trigonal LaCrPuO6 (#163) by r²SCAN => effective density of valence states at 300 K 1.1e+20 per cm³, distance to the next valence band of its spin 0.00 eV, distance to the valence top of the other spin 1.42 eV